Calculated properties

Cu2 O2 Pr2 Se1 Te1 in P4mm, no. 99 by HSE06 (remark: 4f levels left out) -> theoretical band gap 2.18 eV
Ta5 Ti1 in Cmmm, no. 65 by r2SCAN -> theoretical band gap 0.00 eV